Computed values

## BaPt2Cu3 (space group P6/mmm)
DFT (r2SCAN) results
density ρ: 11.12 g cm⁻³
cohesive energy: 4.49 eV/atom
total density of states (TDOS) at E_F: 0.26 per eV per atom

## CsMnGeTe4 (space group I222)
DFT (PBE) results
density ρ: 4.11 g cm⁻³
signed distance to the hull of all other phases (positive above): 74 meV per atom
cohesive energy: 2.89 eV/atom

## Cs2AgInCl6 double perovskite
r2SCAN+rVV10 results
density ρ: 4.11 g cm⁻³
signed distance to the hull of all other phases (positive above): -20 meV per atom
cohesive energy: 3.28 eV/atom

## SiAs (space group P2/m)
DFT (r2SCAN) results
density ρ: 3.03 g cm⁻³
signed distance to the hull of all other phases (positive above): 27 meV per atom
cohesive energy: 3.87 eV/atom
lab value: SiAs (C2/m): density = 3.76 g/cm³

## Nb4Ir4Be3Ga4 (space group P-43m)
DFT (r2SCAN) results
density ρ: 10.78 g cm⁻³
cohesive energy: 5.51 eV/atom
total density of states (TDOS) at E_F: 0.55 per eV per atom

## NaBiTi2O6 (space group P4mm)
DFT (r2SCAN) results
density ρ: 5.99 g cm⁻³
signed distance to the hull of all other phases (positive above): 60 meV per atom
cohesive energy: 5.57 eV/atom
lab value: Na0.5Bi0.5TiO3 (alloy, rhombohedral perovskite, R3c): density = 6.01 g/cm³ (ceramic, X-ray density, powder XRD Rietveld)

## SrSbSe2F (space group P4/nmm)
rev-vdW-DF2 results
density ρ: 5.30 g cm⁻³
signed distance to the hull of all other phases (positive above): 2 meV per atom
total density of states (TDOS) at E_F: 0.01 per eV per atom

## LiYCuZn (space group P4/nmm)
DFT (r2SCAN) results
density ρ: 5.20 g cm⁻³
cohesive energy: 2.88 eV/atom
total density of states (TDOS) at E_F: 0.601 per eV per atom

## B2SeS (space group R3m)
r2SCAN+rVV10 results
density ρ: 3.68 g cm⁻³
signed distance to the hull of all other phases (positive above): 38 meV per atom
cohesive energy: 4.90 eV/atom

## Mn3VO6 (space group P-3m1)
r2SCAN+U results
density ρ: 4.59 g cm⁻³
total density of states (TDOS) at E_F: 0.20 per eV per atom

## TlIrS2 (space group R-3m)
r2SCAN+rVV10 results
density ρ: 9.48 g cm⁻³
signed distance to the hull of all other phases (positive above): 37 meV per atom

## CaAl2O4 (space group I-4)
DFT (r2SCAN) results
density ρ: 2.75 g cm⁻³
signed distance to the hull of all other phases (positive above): 76 meV per atom
cohesive energy: 6.20 eV/atom
lab value: CaAl2O4 (monoclinic, P21/c): density = 2.98 g/cm³ (298 K)

## zinc blende ZnPo
DFT (r2SCAN) results
density ρ: 7.20 g cm⁻³
signed distance to the hull of all other phases (positive above): -304 meV per atom
cohesive energy: 2.14 eV/atom
lab value: density = 7.2 g/cm³ (sphalerite)

## PbC6Cl2 (space group R-3m)
r2SCAN+rVV10 results
density ρ: 3.84 g cm⁻³
signed distance to the hull of all other phases (positive above): 47 meV per atom
cohesive energy: 6.22 eV/atom
total density of states (TDOS) at E_F: 0.00 per eV per atom

## MnFeNi4Ga2 (space group P4/mmm)
DFT (r2SCAN) results
density ρ: 8.52 g cm⁻³
signed distance to the hull of all other phases (positive above): 16 meV per atom
cohesive energy: 4.33 eV/atom
total density of states (TDOS) at E_F: 0.67 per eV per atom

## Ag2MoO4 (space group Fd-3m)
DFT (r2SCAN) results
density ρ: 6.21 g cm⁻³
signed distance to the hull of all other phases (positive above): -25 meV per atom
cohesive energy: 4.56 eV/atom
lab value: density = 6.18 g/cm³ (cubic, 298 K)